Simulation summary

| Compound | Case | Method | Remark | Energy barrier for polarization reversal [meV per formula unit] | Energy of the switched state referenced to the as-built state, dopants staying on the same sites [meV per formula unit] | c-axis spontaneous polarization, half the polarization change on switching [μC cm⁻²] |
|---|---|---|---|---|---|---|
| polar orthorhombic HfO2 (space group 29) with cation-site La at 6.25% and compensating O vacancies on 1.56% of the O sublattice | biaxially strained (+2%) (001) film, single Hf30La2O63 SQS, coherent polarization reversal, O-crossing path through Pbcm (cation planes traversed) | LDA | not checked against measurements | 150.2 | 6.0 | 67.6 |